Calculated properties

| Crystal | Case | Method | Shortest nonbonded H···H distance between adsorbate and surface [angstrom] |
|---|---|---|---|
| iPrOH adsorbed on Si(111), with one CH3 on each top Si atom | coverage 0.87 per nm², intact | r2SCAN+rVV10 | 2.27 |